Calculated properties

At the DFT-LDA level, beta-GaS (space group P63/mmc) (+3.38% shear strain between [1-100] and [11-20]) shows a theoretical bandgap energy of 1.14 eV. Experiment gives unstrained GaS (P63/mmc) a band gap of 2.4 eV (approximate).
At the r²SCAN+rVV10 level, trigonal S₄Te₂Ti₃ (space group No. 164) shows a volume of 21.9 Å^3/atom.
At the r2SCAN meta-GGA level, monoclinic AlAs₃NSb₃ (space group No. 8) (using the In₃AlNAs₃ cell parameters) shows a density of electronic states g(E) within roughly 0.2 eV on either side of the Fermi level of 0.363 states/eV per atom.
At the r2SCAN meta-GGA level, AlB2-type MgB2 (space group P6/mmm) (+4.5% shear strain between [1-100] and [11-20]) shows a density of electronic states g(E) within roughly 0.2 eV on either side of the Fermi level of 0.214 states/eV per atom, a Fermi velocity averaged over the Fermi surface of 8.771 10⁵ m/s, an energy relative to the unstrained structure of 11.55 meV per atom and a shear stress σ_s of 8.521 GPa.